Computed values

When CuIr4Ni5Pt4 (P-1) is calculated with PET-OMat-S (machine-learned potential), the B_0 is 235 GPa.
When Ta3VCr2Co2 (I4mm) is calculated with DFT-PBEsol, the B_0 is 241 GPa.
When CdLiPSe4 (I-4) is calculated with DFT-PBEsol, the B_0 is 22 GPa.
When Ag2Cu3Al2 (P3m1) is calculated with PET-OMat-S (machine-learned potential), the B_0 is 107 GPa.